Calculated properties

We ran GFN1-xTB (tight binding) on Si2C3 [C2/m] (uniaxial [100] strain of +1%) and found that its E_strained − E_unstrained is 1.009 meV per atom and its uniaxial normal stress (compression negative) is 2.953 GPa.